Computed values

Formula & Method & Remark & log10 k$_{fwd}$ (s⁻¹) at 200 °C & log10 k$_{fwd}$ (s⁻¹) at 300 °C & log10 k$_{fwd}$ (s⁻¹) at 400 °C & log₁₀(k_−1/s⁻¹), reverse step, per site with θ = 1 for each reacting adsorbate, T = 300 °C & log₁₀ of the surface reaction probability per collision from the gas phase at 300 °C \\
\hline
*CHCF → *CCF + *H over Ir(111) & harmonic transition-state theory on r2SCAN+rVV10//rev-vdW-DF2 & the same calculation in rev-vdW-DF2 missed its lab check on barriers & -1.2 & 1.3 & 3.1 & 6.2 & 0.0 \\